First-principles data

[rev-vdW-DF2] RuO3(a) → RuO2(a) + O(a) on the Ru(0001) surface with a preadsorbed iodine density of 5.9 atoms/nm², slab area 1.02 × 10⁻¹⁴ cm² per cell (remark: the saddle has no imaginary mode on a rigid slab): Ru-O distance in the transition state (breaking bond) = 2.13 Å, net Bader charge on the adsorbate in the transition state = -1.30 e, zero-point correction to the forward barrier = -0.03 eV